Calculated properties

compound  symmetry  functional  net magnetic moment [μB/atom]
Tc1 V8  I4/mmm  r2SCAN  0.00